We ran HSE06 hybrid DFT on LaHfNbO6 (space group Pna21) and found that its calculated lowest direct bandgap is 5.25 eV, its calculated band gap including spin-orbit coupling is 5.23 eV, its crystal density is 7.01 g cm⁻³ and its energy above the convex hull of competing phases is 18 meV per atom.
We ran r²SCAN+D4 on AgTe (space group P-3m1) and found that its formation enthalpy is 0.09 eV per atom.
When Na7Pr16MnRu7SiO48 (space group P-1) is calculated with r²SCAN+U, the average volume per atom is 12.9 Å³/atom.
We ran r2SCAN meta-GGA on GeO2 (space group Ia-3) and found that its net magnetization is 0.00 μB per atom.